Simulation summary

aqueous conversion of [Pb(NH2OH)2(H2O)3]²⁺ (roughly square pyramidal, singlet, ligand bound by 1 O on N and 1 amine N, protonated at O on N and amine N) to [Pb(NH2OH)2(H2O)2]²⁺ (seesaw, singlet, ligand bound by 1 O on N and 1 amine N, protonated at O on N and amine N), balanced by liquid water; ligand, in any protonation state: hydroxylamine
functional: r2SCAN-D4/SMD//B3LYP-D4 with no outer waters
remark: not checked against measurements
standard Gibbs energy change (ΔG°, 25 °C): -0.4 kJ/mol

amorphous In-Zn oxide (In:Zn = 1:3), O atom (of a hydroxyl; neighbours Zn at 2.16 Å (which has 4 O), In at 2.25 Å (5 O), Zn at 2.26 Å (5 O); H at 0.974 Å; 0.97 Å from the defect) at interstitial H (charge +1; as a hydroxyl; nearest metals Zn at 2.2 Å, Zn at 2.3 Å, In at 2.7 Å, In at 2.8 Å and Zn at 2.9 Å)
functional: r2SCAN with half a core hole
remark: such values missed their lab check; a learned potential made the glass
O K-edge absorption onset shift relative to the same atom without the defect: 1.91 eV
change in oxygen K-edge X-ray absorption centroid energy from that of the same atom without the defect: 1.06 eV

gaseous AuMe(NH3), name: ammine(methyl)gold
functional: PBE0-D3(BJ)//ωB97X-D3(BJ)
remark: not checked against measurements
vertical ionization potential: 8.39 eV
adiabatic ionization energy: 8.28 eV

amorphous In-Ga-Zn oxide (In:Ga:Zn = 1:2:1), Zn atom (neighbours O at 1.95, 1.98, 2.01 and 2.04 Å; nearest metal Ga at 3.01 Å; 3.17 Å from the defect) at interstitial H (charge 0; as H on metal; nearest metals Zn at 1.6 Å, Ga at 2.6 Å, Zn at 3.2 Å, Ga at 3.4 Å and In at 3.4 Å)
functional: HSE06 on r2SCAN geometries
remark: a learned potential made the glass; the structure isn't a minimum in HSE06; the isotropic part lacks core polarization; this form is never the stable one in HSE06
contact hyperfine coupling to the Zn-67 nucleus: -6.8 MHz
principal value of A(⁶⁷Zn) with the smallest magnitude: -6.2 MHz
intermediate-magnitude principal component of the zinc-67 hyperfine interaction: -6.8 MHz
largest-magnitude ⁶⁷Zn A-tensor principal component: -7.4 MHz

free-standing Hf0.5Zr0.5O2 slab (parent phase: polar orthorhombic Pca21, orientation: (001), cation layers: 2), polar axis c, Hf and Zr in alternate planes, with 2 H2O taken up on each face per 26 Å² cell
functional: r2SCAN+rVV10
remark: not checked against measurements; it may have no barrier to the lower form; sensitive to the arrangement of H; only metastable; the k-mesh can miss a band edge
electron affinity from the bulk CBM at the positive polar surface: 1.02 eV
electron affinity from the bulk CBM at the negative polar surface: 1.34 eV

methylated amorphous SiO2 (a model of SiOCH), with 2.8 Si-CH3 and 1.4 OH per nm², octylphosphonic acid adsorbed, 2.90 nm² cell
functional: r2SCAN+rVV10
remark: one patch of a glass that a learned potential made; the slab may have a lower form
adsorption-induced dipole moment per cell, positive if its positive end points away from the surface: -0.15 e Å
ZPE correction to E_ads: 0.08 eV
adsorption entropy from harmonic vibrational frequencies at 250 °C and 1 bar: -246 J/(mol K)

Mg-Si co-doped wurtzite AlN with 4.17% Mg and 4.17% Si on the cation sites, stress-free, one quasi-random Al44Mg2Si2N48 cell, single domain
functional: r2SCAN+rVV10
remark: not checked against measurements
stiffness matrix element C11: 401 GPa
stiffness matrix element C12: 139 GPa
stiffness matrix element C13: 107 GPa
stiffness matrix element C33: 378 GPa
stiffness matrix element C44: 121 GPa

ZnInGaO4 (R3m), Li on Ga's site, ordered model, charge -2
functional: GGA-PBEsol
remark: its small supercell probably lowers the symmetry
on-site IFC of Li (softest axis): 2.8 eV/Å²
on-site IFC of Li (intermediate axis): 4.5 eV/Å²
on-site spring constant k_max of lithium in the direction of greatest stiffness: 4.6 eV/Å²

the gas-phase dissociation PbI4⁻ → PbI3 + I⁻
functional: ωB97M-V//ωB97X-D3(BJ)
remark: not checked against measurements
energy of dissociation at 0 K: 2.20 eV

gaseous AlH3(NMe3), name: trihydrido(trimethylamine)aluminium
functional: ωB97M-V//ωB97X-D3(BJ)
remark: not checked against measurements
vertical ionization potential: 9.79 eV
adiabatic ionization energy: 8.63 eV

bare Cu(111), one impact of a neutral 25 eV Ar atom, incident along the normal, aimed at a point 0.1 Å from the middle of the widest gap between the top atoms, on a line that passes 1.36 Å from Cu at the top and 1.47 Å from Cu at the top, slab at 0 K, depths below the host's highest atom, negative above it
functional: r2SCAN molecular dynamics
remark: one trajectory, not a mean
projectile kinetic energy at 1.2 fs: 25.03 eV
projectile kinetic energy at 7.1 fs: 24.93 eV
projectile kinetic energy at 13 fs: 24.55 eV
projectile kinetic energy at 19.1 fs: 22.97 eV
projectile kinetic energy at 25.5 fs: 17.30 eV
projectile kinetic energy at 30.1 fs: 9.92 eV

diamond cubic silicon (Fd-3m, #227), O_i–C_Si complex, charge 0, Cs symmetry, local vibrational mode: the 3rd highest of 5
functional: r²SCAN
harmonic vibrational frequency shift on substituting ¹³C for the defect's ¹²C: -14.2 cm-1
isotopic shift Δν in the harmonic approximation (³⁰Si relative to ²⁸Si at a site 1.61 Å from the O of the defect): -2.7 cm-1

gas-phase reaction GaCl2(OH) → GaCl(OH) + Cl
functional: a collision-limit estimate on ωB97M(2)//PBE0-D3(BJ)
remark: not checked against measurements
upper limit of log10 k∞ (k∞ in s⁻¹) at 200 °C: -28.3
upper limit of log10 k∞ (k∞ in s⁻¹) at 300 °C: -20.5
upper limit of log10 k∞ (k∞ in s⁻¹) at 400 °C: -15.0

reaction Ru(dmbd)(CO)3* → Ru(CH3C(CH)C(CH2)CH3)(CO)3* + H* on Ru/Si-terminated CsCl-type RuSi(110) precovered with 1.2 dmbd per nm², 1.7 nm² cell, dmbd: 2,3-dimethylbutadiene
functional: rev-vdW-DF2
remark: this method missed its lab check on clean surfaces' barriers
activation energy from the adsorbed reactant: 1.12 eV
Ea,app (from the gas-phase reactant): 0.36 eV
coverage-induced shift of the transition-state energy from its clean-surface value, both relative to the gas phase: 0.16 eV

clean (110)-oriented NiAl surface, Cl atom (in ClSn; bonded to Sn, and to Al of the surface) of reacted SnCl4 (split into Cl3Sn (on Al and Ni) and Cl (on Al and Ni)), coverage 1.08 per nm²
functional: r2SCAN ΔSCF on r2SCAN+rVV10 geometries
remark: its lab check passed, but had no case like this; other products may be lower
Cl 2p3/2 core-electron binding energy (CEBE) from EF on a scale anchored to one measured line: 198.39 eV

aqueous cleavage of the Si-O bond of Si(OH)-O at a corner of the prism Si6O9, on the edge between its two triangles, whose other corners bear H (a cluster model of SiO2) by water (helped by H3PO4), 3 further explicit waters, etchant at 1 mol/L, associative path
functional: ωB97M-V/SMD//B3LYP-D4
remark: this method missed its lab check
ΔG of the product complex vs. separated reactants (25 °C): 42.4 kJ/mol